| crystal | space group | functional | result |
|---|---|---|---|
| tetragonal Ta$_2$NbIn | P4/mmm | r2SCAN meta-GGA | Ta 5d partial density of states at the Fermi level per eV per Ta atom 0.59; Nb 4d partial density of states at the Fermi level per eV per Nb atom 0.38; In 5s partial density of states at the Fermi level per eV per In atom 0.013; In 5p partial density of states at the Fermi level per eV per In atom 0.16 |
| monoclinic Ti$_3$Ni$_2$Ga$_4$ | C2/m | r2SCAN meta-GGA | Ti 3d partial density of states at the Fermi level per eV per Ti atom 0.94; Ni 3d partial density of states at the Fermi level per eV per Ni atom 0.44; Ga 4s partial density of states at the Fermi level per eV per Ga atom 0.017; Ga 4p partial density of states at the Fermi level per eV per Ga atom 0.12 |
| monoclinic Cs$_5$Ce$_2$Cl$_{12}$ | C2/m | r²SCAN+U | Ce 5d partial density of states at the Fermi level per eV per Ce atom 0.002; Ce 4f partial density of states at the Fermi level per eV per Ce atom 5.33; Cl 3p partial density of states at the Fermi level per eV per Cl atom 0.039 |
| hexagonal CaNi$_3$AlB | P6/mmm | r2SCAN meta-GGA | Ca 3d partial density of states at the Fermi level per eV per Ca atom 0.10; Ni 3d partial density of states at the Fermi level per eV per Ni atom 0.52; Al 3p partial density of states at the Fermi level per eV per Al atom 0.27; B 2p partial density of states at the Fermi level per eV per B atom 0.31 |
| tetragonal Mg$_2$Ga$_8$Al | P4/mmm | r2SCAN meta-GGA | Ga 4s partial density of states at the Fermi level per eV per Ga atom 0.12; Ga 4p partial density of states at the Fermi level per eV per Ga atom 0.28; Al 3p partial density of states at the Fermi level per eV per Al atom 0.19 |
| tetragonal Ba$_2$IrAu$_3$Sn$_4$ | P$\bar{4}$m2 | r2SCAN meta-GGA | Ba 5d partial density of states at the Fermi level per eV per Ba atom 0.55; Ir 5d partial density of states at the Fermi level per eV per Ir atom 1.04; Au 5d partial density of states at the Fermi level per eV per Au atom 0.12; Sn 5s partial density of states at the Fermi level per eV per Sn atom 0.076; Sn 5p partial density of states at the Fermi level per eV per Sn atom 0.52 |
| La2MnRu2 | Immm | r2SCAN meta-GGA | La 5d partial density of states at the Fermi level per eV per La atom 0.41; La 4f partial density of states at the Fermi level per eV per La atom 0.050; Mn 3d partial density of states at the Fermi level per eV per Mn atom 0.30; Ru 4d partial density of states at the Fermi level per eV per Ru atom 0.57 |
| TiTa2AlC2 | P63/mmc | r2SCAN meta-GGA | Ti 3d partial density of states at the Fermi level per eV per Ti atom 0.25; Ta 5d partial density of states at the Fermi level per eV per Ta atom 0.42; Al 3p partial density of states at the Fermi level per eV per Al atom 0.061; C 2p partial density of states at the Fermi level per eV per C atom 0.094 |
| Sr2RhAs2 | C2/m | r²SCAN+rVV10 | Sr 4d partial density of states at the Fermi level per eV per Sr atom 0.30; Rh 4d partial density of states at the Fermi level per eV per Rh atom 0.87; As 4s partial density of states at the Fermi level per eV per As atom 0.022; As 4p partial density of states at the Fermi level per eV per As atom 0.47 |
| hexagonal Y$_2$Co$_3$Al$_{14}$ | P6$_3$/mmc | r2SCAN meta-GGA | Y 4d partial density of states at the Fermi level per eV per Y atom 0.82; Co 3d partial density of states at the Fermi level per eV per Co atom 0.56; Al 3p partial density of states at the Fermi level per eV per Al atom 0.17 |
| orthorhombic Hf$_3$CuO | Cmcm | r2SCAN meta-GGA | Hf 5d partial density of states at the Fermi level per eV per Hf atom 0.99; Cu 3d partial density of states at the Fermi level per eV per Cu atom 0.23; O 2p partial density of states at the Fermi level per eV per O atom 0.046 |
| hexagonal La$_2$RhSi$_3$ | P6/mmm | r2SCAN meta-GGA | La 5d partial density of states at the Fermi level per eV per La atom 0.46; La 4f partial density of states at the Fermi level per eV per La atom 0.054; Rh 4d partial density of states at the Fermi level per eV per Rh atom 0.31; Si 3p partial density of states at the Fermi level per eV per Si atom 0.18 |
| tetragonal Zr$_5$MoRu$_4$ | P4/mmm | r2SCAN meta-GGA | Zr 4d partial density of states at the Fermi level per eV per Zr atom 0.30; Mo 4d partial density of states at the Fermi level per eV per Mo atom 1.46; Ru 4d partial density of states at the Fermi level per eV per Ru atom 0.24 |
| orthorhombic ScMn$_2$Al$_{10}$ | Cmcm | r2SCAN meta-GGA | Sc 3d partial density of states at the Fermi level per eV per Sc atom 0.71; Mn 3d partial density of states at the Fermi level per eV per Mn atom 0.88; Al 3p partial density of states at the Fermi level per eV per Al atom 0.20 |
| tetragonal Hf$_2$CoAl$_8$ | P4/mmm | r2SCAN meta-GGA | Hf 5d partial density of states at the Fermi level per eV per Hf atom 0.50; Co 3d partial density of states at the Fermi level per eV per Co atom 0.40; Al 3p partial density of states at the Fermi level per eV per Al atom 0.16 |
| tetragonal La$_5$Ru$_2$Ir | I4/mcm | r2SCAN meta-GGA | La 5d partial density of states at the Fermi level per eV per La atom 0.81; La 4f partial density of states at the Fermi level per eV per La atom 0.079; Ru 4d partial density of states at the Fermi level per eV per Ru atom 0.39; Ir 5d partial density of states at the Fermi level per eV per Ir atom 0.32 |
| PdAu2Sn6 | C2/m | r2SCAN meta-GGA | Pd 4d partial density of states at the Fermi level per eV per Pd atom 0.23; Au 5d partial density of states at the Fermi level per eV per Au atom 0.077; Sn 5s partial density of states at the Fermi level per eV per Sn atom 0.079; Sn 5p partial density of states at the Fermi level per eV per Sn atom 0.33 |
| tetragonal Li$_8$SrCd$_4$ | I4/mmm | r2SCAN meta-GGA | Sr 4d partial density of states at the Fermi level per eV per Sr atom 1.05; Cd 4d partial density of states at the Fermi level per eV per Cd atom 0.007 |
| Sc3Rh3GeAs2 | P-62m | r2SCAN meta-GGA | Sc 3d partial density of states at the Fermi level per eV per Sc atom 0.60; Rh 4d partial density of states at the Fermi level per eV per Rh atom 0.72; Ge 4s partial density of states at the Fermi level per eV per Ge atom 0.027; Ge 4p partial density of states at the Fermi level per eV per Ge atom 0.32; As 4s partial density of states at the Fermi level per eV per As atom 0.026; As 4p partial density of states at the Fermi level per eV per As atom 0.15 |
| triclinic Sr$_2$CoPdO$_6$ | P$\bar{1}$ | r²SCAN+U | Sr 4d partial density of states at the Fermi level per eV per Sr atom 0.10; Co 3d partial density of states at the Fermi level per eV per Co atom 0.24; Pd 4d partial density of states at the Fermi level per eV per Pd atom 1.71; O 2p partial density of states at the Fermi level per eV per O atom 0.88 |
| tetragonal Sc$_4$Cd$_3$Al | P4/mmm | r2SCAN meta-GGA | Sc 3d partial density of states at the Fermi level per eV per Sc atom 1.22; Cd 4d partial density of states at the Fermi level per eV per Cd atom 0.025; Al 3p partial density of states at the Fermi level per eV per Al atom 0.19 |
| monoclinic Sc$_4$Pd$_3$Pt$_2$ | C2/m | r2SCAN meta-GGA | Sc 3d partial density of states at the Fermi level per eV per Sc atom 0.60; Pd 4d partial density of states at the Fermi level per eV per Pd atom 0.15; Pt 5d partial density of states at the Fermi level per eV per Pt atom 0.16 |
| cubic ScTaRuIr | F$\bar{4}$3m | r2SCAN meta-GGA | Sc 3d partial density of states at the Fermi level per eV per Sc atom 0.36; Ta 5d partial density of states at the Fermi level per eV per Ta atom 0.75; Ru 4d partial density of states at the Fermi level per eV per Ru atom 0.61; Ir 5d partial density of states at the Fermi level per eV per Ir atom 0.53 |
| tetragonal Sr$_2$CaGaO | P4/mmm | r²SCAN+rVV10 | Sr 4d partial density of states at the Fermi level per eV per Sr atom 0.29; Ca 3d partial density of states at the Fermi level per eV per Ca atom 0.20; Ga 4s partial density of states at the Fermi level per eV per Ga atom 0.012; Ga 4p partial density of states at the Fermi level per eV per Ga atom 0.71; O 2p partial density of states at the Fermi level per eV per O atom 0.007 |